First-principles data

With r²SCAN+SOC, we obtain for a neutral vacant Te site (Va_Te) (site 7 of 7) in CdHg6Te7 in Cm, #8 (pure-element reservoirs, 42-atom supercell) (remark: doubtful: it includes the strain energy of another functional's geometry) a defect formation energy of 1.6 eV.

With PET-OMat-S (machine-learned potential), we obtain for a neutral vacant P site (Va_P) in ordered AlP0.25Sb0.75 in R3m, #160 (pure-element reservoirs, 32-atom supercell) a defect formation energy of 3.2 eV.

Calculations on a neutral C-on-Ge antisite (C_Ge) (site 5 of 6) in Sn2Si5CGe6 in P1, #1 (pure-element reservoirs, 28-atom supercell) with PBEsol yield a defect formation energy of 1.8 eV.

Calculations on a neutral vacant Ba site (Va_Ba) (site 1 of 2) in Ba3ZrTa2O9 in P4/mmm, #123 (pure-element reservoirs, 30-atom supercell) with WC (remark: doubtful: it includes the strain energy of another functional's geometry) yield a defect formation energy of 2.9 eV.

With r2SCAN, we obtain for a neutral O vacancy (next to 2 Ni) in BiInNi2O6 in R3 (40-atom cell, from the pure elements) (remark: doubtful: the cells may be in different spin or electronic states, so their differences needn't come from the stated change) a defect formation energy of -1.1 eV.

With PBEsol, we obtain for a neutral Al interstitial in TiAl in P3m1 (40-atom cell, Al-rich) (remark: doubtful: a label or description may not fit the structure that was computed) a defect formation energy of 2.3 eV.

With SCAN+rVV10, we obtain for a neutral vacant Se site (Va_Se) (next to 1 Cd and 3 Mg) in Mg2Cd5Se2Te5 in Cm, #8 (pure-element reservoirs, 42-atom supercell) (remark: doubtful: it includes the strain energy of another functional's geometry) a defect formation energy of 3.8 eV.

Calculations on a neutral vacant Mo site (Va_Mo) in MoPt7 in I4/mmm, #139 (40-atom host supercell, Pt-rich regime) with HSE06 (remark: doubtful: it includes the strain energy of another functional's geometry) yield a defect formation energy of -0.3 eV.

With SevenNet-0 (machine-learned potential), we obtain for a neutral Ag-on-Ga antisite (Ag_Ga) (site 1 of 2) in NaAgGa2S4 in I-4, #82 (pure-element reservoirs, 32-atom supercell) a defect formation energy of 2.8 eV.

Calculations on a neutral H interstitial in VRuCoSi3 in R3m (24-atom cell, from the pure elements) with r2SCAN yield a defect formation energy of 0.3 eV.

With r2SCAN, we obtain for a neutral vacant Y site (Va_Y) in YHfNi2Al4 in Amm2, #38 (pure-element reservoirs, 32-atom supercell) a defect formation energy of 3.5 eV.

With HSE06, we obtain for a neutral Zn vacancy (3-fold site) in Zn2GeSiN4 in Pm (32-atom cell, from the pure elements) (remark: doubtful: it includes the strain energy of another functional's geometry) a defect formation energy of 5.4 eV.

Calculations on a neutral vacant Sc site (Va_Sc) (site 2 of 5) in ordered YSc2.5In0.5N4 in R3m, #160 (pure-element reservoirs, 48-atom supercell) with r2SCAN yield a defect formation energy of 10.2 eV.

With PBEsol, we obtain for a neutral Sn vacancy (site 7 of 7) in Sn7Ge4Si in P3m1 (36-atom cell, from the pure elements) a defect formation energy of 2.3 eV.

Calculations on the neutral Ge self-interstitial (Ge_i) in La2Ni3GaGe4 in P-4m2, #115 (pure-element reservoirs, 30-atom supercell) with r²SCAN+rVV10 yield a defect formation energy of 2.6 eV.

Calculations on a neutral vacant C site (Va_C) (site 3 of 8) in TaSiC2 in R3m, #160 (pure-element reservoirs, 48-atom supercell) with HSE06 (remark: doubtful: it includes the strain energy of another functional's geometry) yield a defect formation energy of 2.4 eV.

With r²SCAN+rVV10, we obtain for a neutral Ni-on-Al antisite (Ni_Al) (6-fold site) in Ni6ZnAl8 in R-3, #148 (pure-element reservoirs, 60-atom supercell) a defect formation energy of 1.9 eV.

With optPBE-vdW, we obtain for a neutral Rh-on-Zr antisite in Zr2TaRh in P4/mmm (32-atom cell, from the pure elements) (remark: doubtful: it includes the strain energy of another functional's geometry) a defect formation energy of -0.1 eV.

With PBEsol, we obtain for a neutral vacant Co site (Va_Co) in MoCoNi2 in I4/mmm, #139 (pure-element reservoirs, 36-atom supercell) a defect formation energy of 1.5 eV.

Calculations on a neutral La vacancy in LaCoZn in P31m (27-atom cell, from the pure elements) with AM05 (remark: doubtful: it includes the strain energy of another functional's geometry) yield a defect formation energy of 4.3 eV.

Calculations on a neutral vacant O site (Va_O) (site 2 of 3) in VIrO5 in C2/c, #15 (pure-element reservoirs, 28-atom supercell) with HSE06 (remark: doubtful: it includes the strain energy of another functional's geometry) yield a defect formation energy of 3.2 eV.

Calculations on a neutral Pd-on-Ni antisite (Pd_Ni) in SrPdNiZn in R3m, #160 (pure-element reservoirs, 32-atom supercell) with HSE06 (remark: doubtful: it includes the strain energy of another functional's geometry) yield a defect formation energy of -1.1 eV.

Calculations on a neutral vacant Ge site (Va_Ge) in La2Rh3Ge in P6_3/mmc, #194 (pure-element reservoirs, 36-atom supercell) with BEEF-vdW (remark: doubtful: it includes the strain energy of another functional's geometry) yield a defect formation energy of 2.3 eV.

Calculations on a neutral Hg-on-Zn antisite (Hg_Zn) (site 3 of 3) in CdHg3Zn3Te7 in R3m, #160 (pure-element reservoirs, 42-atom supercell) with PET-OMAD-S (machine-learned potential) yield a defect formation energy of 0.5 eV.

Calculations on a neutral vacant Mg site (Va_Mg) in MgZnSiO4 in Pmc2_1, #26 (pure-element reservoirs, 28-atom supercell) with PBEsol (remark: doubtful) yield a defect formation energy of 7.0 eV.

Calculations on a neutral vacant Zn site (Va_Zn) (site 2 of 2) in ordered Mg0.5Cd0.25Zn0.25S in P3m1, #156 (pure-element reservoirs, 48-atom supercell) with optPBE-vdW (remark: doubtful: it includes the strain energy of another functional's geometry) yield a defect formation energy of 4.2 eV.

Calculations on a neutral Pd-on-La antisite in LaPdIn in P31m (27-atom cell, from the pure elements) with r2SCAN yield a defect formation energy of 2.2 eV.

Calculations on a neutral C interstitial in In2TaNbN4 in P-6m2 (32-atom cell, from the pure elements) with PET-OMAD-S (machine-learned potential) yield a defect formation energy of 4.1 eV.

Calculations on a neutral vacant Sn site (Va_Sn) in Hf2SnSb3 in P-4m2, #115 (pure-element reservoirs, 24-atom supercell) with PBEsol yield a defect formation energy of 0.1 eV.

Calculations on a neutral Pt-on-Rh antisite (Pt_Rh) (4-fold site) in Ca2Rh3PtSn4 in P-4m2, #115 (pure-element reservoirs, 30-atom supercell) with MACE-MPA-0 (machine-learned potential) (remark: doubtful: it relaxed to a cell whose proportions differ from the given one's by over 8%) yield a defect formation energy of -0.2 eV.

With PBEsol, we obtain for a neutral vacant Sr site (Va_Sr) in SrHfB2C2 in P-3m1, #164 (pure-element reservoirs, 24-atom supercell) a defect formation energy of -1.1 eV.

With PBEsol, we obtain for a neutral Zn vacancy (site 1 of 3) in SrAg6Zn6 in C2/m (26-atom cell, from the pure elements) a defect formation energy of 0.9 eV.